DFT results

DFT-HSE06 predicts that GaAl2BP4 [Pm] has a calculated bandgap energy of 1.65 eV.
PBEsol+SOC predicts that NbMoSeTe3 [P3m1] has a calculated bandgap energy of 0.00 eV.